Simulation summary

Calculations on CH4N2Se in No. 26 (under +3.6% shear between [100] and [001]) with r2SCAN+D3(BJ) yield an orientationally averaged effective hole mass (harmonic average) of 1.119 mₑ, an energy relative to the unstrained structure of 0.060 meV per atom and a shearing stress of 0.040 GPa.

Calculations on B2AsBi in No. 160 with DFT-PBEsol yield an elastic tensor component C44 of 73.73 GPa, a Poisson's ratio (Voigt–Reuss–Hill average) of 0.185, a speed of sound (longitudinal, polycrystalline) of 5.316 km/s, a transverse sound velocity v_t of the polycrystalline aggregate of 3.304 km/s and a Debye temperature from elastic constants of 423.2 K.

Calculations on C17H10N5O8Se4 in No. 2 with HSE06+D3(BJ) (remark: doubtful) yield an orientationally averaged effective hole mass (harmonic average) of 2.250 mₑ.

With DFT-r2SCAN, we obtain for Sc6NiPt3Cu6 in P-6 (at 3 GPa) a V/N of 16.3 A^3/atom.

Calculations on rock-salt YN in No. 225 (-0.8% biaxial strain parallel to (110)) with MACE-MPA-0+D3(BJ) (machine-learned potential) (remark: without LO-TO splitting) yield a highest optical phonon frequency at Γ of 245 cm-1.

Calculations on niobium iron arsenide (NbFeAs) in No. 189 with DFT-r2SCAN (remark: not the ground state; doubtful: it relaxed to a cell whose proportions differ from the given one's by over 8%) yield a formation energy of -0.38 eV per atom.

With evGW0@r2SCAN, we obtain for copper cadmium aluminum selenide (CuCdAlSe3) in No. 8 (with the lattice vectors of CuCdAlS3) a theoretical smallest direct gap of 1.761 eV.

Calculations on PtTaS2Te2 in P3m1 with r2SCAN+D3(BJ) yield a DOS within ~0.2 eV of E_F of 0.523 states/eV per atom.

With AM05, we obtain for lithium barium cadmium germanide (Li2BaCd2Ge2) in No. 166 (+1% [1-100] uniaxial strain) a DOS within ~0.2 eV of E_F of 0.253 states/eV per atom.

With rVV10, we obtain for Ti4AlGeC2 in No. 187 a theoretical energy band gap of 0.00 eV.

With DFT-r2SCAN, we obtain for VAu2 intermetallic in No. 63 (-1.5% [100] uniaxial strain) a DOS within ~0.4 eV of E_F of 0.601 states/eV per atom and a maximum local spin moment of 2.137 Bohr magnetons.

Calculations on NiAl3 intermetallic in No. 47 (-1.6% biaxial strain parallel to (001)) with DFT (LDA) yield a V/N of 13.4 A^3/atom.

Calculations on BaTi2SnO6 in P4/mmm with DFT (LDA) yield a theoretical energy band gap of 1.45 eV.

Calculations on manganese carbide (Mn2C) in No. 194 with DFT-r2SCAN yield a V/N of 8.7 A^3/atom.

Calculations on C3IN in No. 11 with vdW-DF-C09 (remark: doubtful: it relaxed to a cell whose proportions differ from the given one's by over 8%) yield a V/N of 19.3 A^3/atom.

With DFT-HSE06, we obtain for Zn3SeTe2 in No. 21 (remark: doubtful) an orientationally averaged effective hole mass (harmonic average) of 0.341 mₑ.